Pr2Ir3Al (R-3m), (0001) surface by r²SCAN → E_surf 1.58 J/m²
Zn3P2S8(111) (P-4n2, No. 118) by r²SCAN → E_surf 0.30 J/m²
Mo4Ni2N(110) (Fd-3m, No. 227), spin polarization neglected by r²SCAN → E_surf 2.85 J/m²
BaB2Se6 (Cmce), (001) surface by r²SCAN → E_surf 0.05 J/m²
NiRhBe2 (Fm-3m), (110) surface, no spin by r²SCAN → E_surf 2.64 J/m²
Zr2IrGa8(100) (P4/mmm, No. 123) by r²SCAN → E_surf 1.07 J/m²
YRhAg (Cmcm), (100) surface by r²SCAN → E_surf 1.31 J/m²
AgSn2Sb3(100) (Cc, No. 9) by r2SCAN+rVV10 → E_surf 0.57 J/m²